Computed values

At the HSE06 + one-dimensional multiphonon theory level, the point defect Co_Al in α-aluminum oxide (spin magnetic moments of 0 and 1 μB in charge states 0 and -1, respectively, metastable in charge state -1) (remark: a lower electronic state was found; a real capture probably passes through an excited state; other routes probably dominate; such values missed their lab check badly, and real capture can be far faster) shows a direct multiphonon hole capture cross-section at room temperature, charge state -1 of 2.1e-24 cm², a direct multiphonon hole capture cross-section at 150 K, charge state -1 of 1.6e-24 cm², a direct multiphonon hole capture cross-section at 450 K, charge state -1 of 7.4e-24 cm², a direct multiphonon rate coefficient for hole capture at room temperature into the defect with initial charge q = -1 of 1.7e-17 cm³/s and an apparent activation energy E_σ for hole capture at charge -1, from the cross-section near 300 K of 0.05 eV.
At the HSE06 on r²SCAN geometries level, an O atom (bonded to 3 Ga; 2.62 Å from the defect) at an O vacancy holding one H (charge -1; as H on metal; the missing O was bonded to 1 In, 1 Ga and 1 Zn; nearest metals Ga at 1.6 Å, Zn at 1.7 Å, In at 2.5 Å, Zn at 3.2 Å and Ga at 3.2 Å) in amorphous In-Ga-Zn oxide (In:Ga:Zn = 1:2:1) (remark: such values missed their lab check; a learned potential made the glass; metals trap two of the electrons, and in HSE06 such forms are almost never as stable as charge +1) shows a ¹⁷O quadrupole coupling C_Q (eQV_zz/h) of 5.16 MHz.
According to LAK on r²SCAN geometries, an O atom (bonded to 3 In and 1 Zn; 3.00 Å from the defect) at interstitial H (charge +1; as a hydroxyl; nearest metals Ga at 2.6 Å, Zn at 2.6 Å, In at 2.7 Å, In at 2.7 Å and In at 2.7 Å) in amorphous mixed oxide of indium, gallium and zinc in the atomic proportions 2:3:1 (remark: such values missed their lab check; a learned potential made the glass; the structure isn't a minimum in HSE06; includes a lasting rearrangement of the glass) has a ¹⁷O quadrupole coupling C_Q (eQV_zz/h) of -1.88 MHz.
According to TASK on r²SCAN+rVV10 geometries, the short-circuited Ru(0001)/Pca2_1-ZrO2(111)/Ru(0001) heterostructure (6 cation planes thick, hcp Ru strained to fit the film, abrupt single-domain model, polarization counted from cubic fluorite, with 1/2 O removed and 1/2 F added for each outermost cation at its top interface, at the bottom electrode) (remark: the same calculation in r2SCAN+rVV10 missed its lab check; includes any change in the interface's bonding) has a change in electron Schottky barrier height on polarization reversal (P away from minus toward the electrode) of -0.30 eV.
At the optB88-vdW//rev-vdW-DF2 level, Si(CH3)3(OCH(CH2N(CH3)2)(CH3)) adsorbed on Cu(111) (remark: the same calculation in rev-vdW-DF2 missed its lab check on binding energies) shows a ΔG_ads (harmonic approximation, 200 °C, 10 Pa) of 0.31 eV, a ΔG_ads (harmonic approximation, 300 °C, 10 Pa) of 0.60 eV and a ΔG_ads (harmonic approximation, 400 °C, 10 Pa) of 0.89 eV.
At the r²SCAN+rVV10 on r²SCAN geometries level, magnesium interstitial in amorphous Y2O3 (for q = 0, averaged over cells with only the lowest-energy site of each counted) (remark: not checked against measurements; a learned potential made the glass; charge or spin leaves the guest in some cells) shows an E_sol (ref. bulk Mg) of 0.20 eV and a solution energy with a gas-phase Mg atom as reference of -1.62 eV.
According to harmonic transition-state theory on r²SCAN+rVV10//rev-vdW-DF2, *Si2H6 → *SiH3SiH2 + *H on Mo(321) predosed with chlorine to 7.2 atoms nm⁻² (simulation cell of 1.11 nm² in the surface plane) (remark: the same calculation in rev-vdW-DF2 missed its lab check on clean surfaces' barriers; the layer rearranges into a higher form than its reference, and a lower one may exist; an adsorbed state may be short-lived; it may split as it lands) has a lg(k_fwd/s⁻¹) at 200 °C of 11.9, a lg(k_fwd/s⁻¹) at 300 °C of 12.1 and a lg(k_fwd/s⁻¹) at 400 °C of 12.2.
At the rev-vdW-DF2 level, the reaction Ir(cyclo[CH2CH2CHCHCH2CHCHCH])(Cp)* → Ir(Cp)* + cyclo[CH2CH2CHCHCH2CHCHCH]* on Ir(100) (remark: this method puts whole depositions too far uphill; an adsorbate's ring lies on the surface, and has nearly left its metal) shows a Δ_rE for separately adsorbed species of -0.70 eV.
At the PBEsol (partly with r²SCAN force constants) + T-matrix level, the point defect Cr_i in 3C-silicon carbide (q = +1, spin state 2S = 5) (remark: not checked against measurements; the defect's scattering is probably a little low; a charged defect's resonance can depend on the cell's size; leaves out scattering by the defect's spin or reorientation) shows a lowest resonant phonon-scattering frequency, sharp or broad, from the scattering phase shifts of 7.1 THz.
According to HSE06-D3(BJ)//r²SCAN+rVV10, the etch step (*Si)2(*SiCl)SiCl + CF3(g) → (*Si)(*SiCl)SiCl(CF3) + *Si• (CF3• breaking the Si-Si back bond) on Cl-terminated Si(100)-(2×1) (one Cl per dimer atom) (periodic slab with a lateral area of 1.18 nm²) (remark: its k-points omit Γ, so the gap may be too wide) has a computed E_gap (thin slab, incl. surface states, before reaction) of 1.95 eV, a highest occupied orbital energy of the initial slab on the absolute vacuum scale of -6.55 eV, a slab LUMO energy vs. vacuum before the reaction step of -4.60 eV, a computed thin-slab bandgap (transition state, surface states included) of 1.50 eV and a computed band gap of the thin slab with adsorbed products, including surface states of 0.80 eV.
At the r²SCAN+rVV10 level, the reaction Si-O + NH3 → Si-NH2 + H-O of one molecule with one Si-O bond in low-density non-crystalline SiO2 (encounter complex before reaction at one typical 1.61 Å bond, first shell of attacked Si: 4 O, of departing O: 2 Si, angle at O 146°) (remark: the glass is a bond-switching model; the starting state may be no true minimum) shows a d(Si–O) between the attacked and leaving atoms of 1.61 Å, an interatomic distance from the attacked Si center to the N of the reacting molecule of 3.88 Å, an interatomic distance between the reacting molecule's N and the migrating H of 1.02 Å and a separation between the departing oxygen and the hydrogen being transferred of 5.46 Å.
At the DFT (r2SCAN) level, C on O's site near the interface of amorphous HfO2 on amorphous InGaZnO4 (3.7 Å into the amorphous InGaZnO4 from interface 2) (remark: one site in one model; shallow levels aren't counted; includes a wider rearrangement of the stack) shows a stable charge state q for any E_F in the a-InGaZnO4 gap of 6 e.
At the hybrid DFT (HSE06) level, Ti on Ga's site next to a vacancy of Ga in β-Ga2O3 (C2/m) (in its lowest form at each charge) (remark: the spin is unsure; not checked against measurements) shows a (+1/0) CTL above the VBM of 0.66 eV, a shift per unit pressure of the (+1/0) defect level measured from the valence band edge, E_T − E_V of -23 meV/GPa and a rate of change with pressure of E_C − E_T for the (+1/0) level of 69 meV/GPa.
At the RPBE//r²SCAN+rVV10 level, the reaction Mg* + 2 Cl* + PF3(g) → Mg vacancy + MgCl2(PF3)(g) at a top Mg atom (originally bonded to 5 Cl) on MgCl2 surface with (10-14) orientation (lateral cell area of 1.56 nm²) (remark: not checked against measurements) shows an energy of the overall reaction per atom removed of 1.90 eV.
At the r²SCAN on HSE06 geometries level, the Ti_Al–H_i center in wurtzite aluminum nitride (charge -1, spin 1/2, about Cs symmetry, nucleus: Ti with 1 H at 1.73 Å and 4 N at 1.99 to 2.13 Å, part of the defect and with the most spin) shows a net spin within the atom's Voronoi cell of 0.814 electrons.
At the PW6B95-D3(BJ)//ωB97X-D3(BJ) level, the reactant-side complex (gas-phase ligand exchange, InH(CH3)2 + AlH3 → InH2(CH3) + AlH2(CH3)) (multiplicity: singlet) (remark: not checked against measurements) shows a ΔH(298 K) relative to separated reactants of -125.5 kJ/mol.
According to RPBE//r²SCAN+rVV10, the etch step (*Ge)3GeCl + Cl2(g) → (*Ge)2GeCl2 + *GeCl (Cl2 breaking the Ge-Ge back bond) on Ge(111), with one H on each top Ge atom (1.25 nm² cell) (remark: r2SCAN+rVV10 missed its lab check on barriers; a ligand bridges two atoms, which the equation doesn't show; a lower path may exist; other bonds change too) has an E_a (reverse) of 0.89 eV.
At the LAK on r²SCAN geometries level, an O atom (bonded to 2 Ga and 1 Zn at 1.83 to 2.03 Å) in amorphous mixed oxide of indium, gallium and zinc in the atomic proportions 1:3:2 (defect-free quenched configuration #6) (remark: such values missed their lab check; a learned potential made the glass) shows a ¹⁷O quadrupole coupling C_Q (eQV_zz/h) of 5.05 MHz.
According to optB88-vdW//rev-vdW-DF2, *CH3CH2I → *CH3CHI + *H on Ru(0001) predosed with fluorine to 11.8 atoms nm⁻² (simulation cell of 1.02 nm² in the surface plane) (remark: the same calculation in rev-vdW-DF2 missed its lab check on clean surfaces' barriers; the barrier may be far too high, as the path may not begin at the reactant's lowest pose; the clean surface's value is doubtful) has a transition-state energy relative to that on the clean surface, both referenced to the gas phase of 1.64 eV.
At the HSE06 on r²SCAN geometries level, an O atom (bonded to 1 In and 2 Ga; 3.84 Å from the defect) at interstitial H (charge -1; as a hydroxyl; nearest metals Ga at 2.4 Å, Ga at 2.6 Å, Ga at 2.6 Å, In at 2.7 Å and In at 3.4 Å) in amorphous In-Ga-O with In:Ga = 1:1 (remark: such values missed their lab check; a learned potential made the glass; metals trap two of the electrons, and in HSE06 such forms are almost never as stable as charge +1) shows a ¹⁷O quadrupole coupling C_Q (eQV_zz/h) of 5.09 MHz.
According to LAK with a full core hole on r²SCAN geometries, an O atom (neighbours Zn at 1.98 Å (which has 4 O), In at 2.11 Å (6 O), In at 2.12 Å (5 O), Zn at 2.21 Å (5 O)) in amorphous mixed oxide of indium, gallium and zinc in the atomic proportions 3:2:1 (no defects, quench #6, broadening = 1 eV, energy calibrated to expt. ZnO peak) (remark: not checked against measurements; a learned potential made the glass) has a maximum cross-section σ_max of the 1st of 4 O K-edge absorption peaks of 0.81 Mb, an absolute height of the 2nd of 4 peaks in the oxygen K-edge absorption spectrum of 0.82 Mb, a σ_abs at the 3rd of 4 O K-edge peaks of 0.52 Mb and an O K-edge NEXAFS peak height (absolute cross section, 4th of 4 peaks) of 0.50 Mb.
According to hybrid DFT (HSE06), H_i point defect near the interface of a-HfO2 on a-Al2O3 (1.9 Å from interface 1 in a-Al2O3, bonded to 1 O for q = +1 and to 2 Al for q = -1) (remark: one site in one model; a metastable level; the H stays a proton, with its electrons on the stack's own atoms; not converged with the cell's size; this method missed its lab check) has an E(0/-1) − E_V, with E_V of amorphous HfO2 of 2.41 eV, a (0/-1) charge transition level below the CBM of amorphous HfO2 of 3.14 eV, an E(0/-1) − E_V, with E_V of amorphous Al2O3 of 2.49 eV and a (0/-1) charge transition level below the CBM of amorphous Al2O3 of 2.94 eV.
At the RPBE level, vacancy-assisted diffusion of substitutional palladium on titanium sites in alpha-titanium (path: the lowest for long-range travel within one plane) (remark: a rival form or path lies close; the same calculation in PBEsol missed its lab check) shows a migration volume (positive if pressure raises the barrier) of 1.9 Å^3, a dE_m/dε for in-plane biaxial strain, (001) plane (ε > 0 in tension) of -17 meV/%, a minimum strain derivative of the migration barrier over orientations, uniaxial stress along [100] (tensile strain positive) of -29 meV/% and a (∂E_m/∂ε)_max over orientations, uniaxial stress along [100], tension positive of 43 meV/%.
At the ωB97X-D3(BJ) level, the product complex in the WO2Cl + SiCl4 abstraction channel of the gas-phase WO2Cl2 + SiCl3 reaction (doublet state) shows an interatomic distance R(W-Cl) for the bond cleaved during the reaction of 2.58 Å, a MBO of the W–Cl bond that breaks in the reaction of 0.36, a Si–Cl separation for the bond created by the reaction of 2.10 Å and a Mayer bond order of the Si–Cl bond formed in the reaction of 1.00.
According to DD-PBE0 on HSE06 geometries, technetium on the hafnium site in baddeleyite-type HfO2 (Q = +1, S = 1, ~C1) has a sum of Hf atomic spin populations of 0.02 electrons, a sum of O atomic spin populations of 0.38 electrons and a sum of Tc atomic spin populations of 1.60 electrons.
According to DFT-PBEsol, vacancy-assisted diffusion of substitutional nitrogen on oxygen sites in zircon-type hafnium silicate (path: the lowest for long-range travel along one line, charge -1) (remark: not checked against measurements) has a diffusion barrier of 3.65 eV.
At the r²SCAN+rVV10 level, a bilayer of GaSe-type GaInSe2 (Se-Ga-In-Se from the bottom) on SnSe2 in AbC BccB stacking (sites lettered from the bottom, anions in capitals, strained to a common lattice) (remark: not checked against measurements) shows an energy relative to AbC AbbA stacking of 2.33 meV per unit cell, a van der Waals gap (distance between facing atomic planes) of 3.199 Å, a change in electrostatic potential from the bottom vacuum to the top vacuum of -197.6 mV, a rigid-layer shear mode frequency of 13.8 cm-1, an ω_LBM (rigid layers) of 25.4 cm-1 and an interlayer electron transfer (bottom to top) of -2.68 ×10¹² cm⁻².
At the DFT (r2SCAN) level, a free-standing [2-1-10] NW (diameter 0.85 nm) of IrAl3 (P6_3/mmc, hexagonal) (16 atoms per unit cell, composition Al12Ir4) (remark: not checked against measurements; partly reconstructed from the ideal cut) shows an excess energy with respect to bulk at 0 K of 0.720 eV per atom and an excess energy per unit nominal surface area at 0 K of 1.61 J m-2.
At the HSE06-D3//r²SCAN+rVV10 level, Si2Cl6 on the fluorinated rutile SnO2(110) surface carrying 4.7 terminal and 4.7 bridging F atoms per nm² (undissociated, 0.78 molecules/nm²) (remark: not checked against measurements; depends on the slab's thickness; at best metastable, as a reacted form is lower in r2SCAN+rVV10) shows a binding energy to the surface (negative if bound) of -0.73 eV.
At the RPBE on r²SCAN geometries level, yttrium diffusing by the vacancy mechanism in Nb2N (diniobium nitride) (P-31m, trigonal) (Nb-substitutional, in a pair with V_Nb, rich limits at Δμ_i = 0 or zero vacancy formation energy, whichever is reached first, without other compounds) (remark: the same calculation in r2SCAN missed its lab check; diffusion in real samples may be far faster) shows an E_a for diffusion, equilibrium c_v, Nb-rich of 5.77 eV and an E_a for diffusion, equilibrium c_v, N-rich of 4.55 eV.
According to r²SCAN+rVV10, a Mg atom (bonded to C, and to 3 N of the surface) of adsorbed MgCp2 (with a ligand detached from its metal) on clean β-Si3N4(0001) surface (areal coverage of 0.67 per square nanometer) (remark: the surface is metastable, as it has a lower form; partly dissociated, with a bond stretched by over 18%; at best metastable, as a reacted form is lower) has a length of the Mg–C bond of 2.50 Å, a distance from Mg to the nearest surface N atom of 2.14 Å, a longest Mg–N(surf) bond length of 2.50 Å and a height above the topmost non-hydrogen atom of the adsorbate-free surface of 0.7 Å.
According to DFT (r2SCAN), the B_Ga–v_N center in wurtzite gallium nitride (P6_3mc, hexagonal) (charge +1, C3v symmetry, local vibrational mode: the 2nd highest of 5, mostly of atoms other than the defect's B) has a wave number within the harmonic approximation of 805 cm-1.